Q: What does r²SCAN give for Zr2WO4(PO4)2 [Pbcn]?
A: The centre of the most intense infrared absorption band is 1017 cm-1, the highest infrared intensity among the vibrational modes is 3571 km/mol, the sum of infrared (IR) band intensities is 21833 km/mol and the highest longitudinal-optic (LO) polar mode frequency is 1217 cm-1.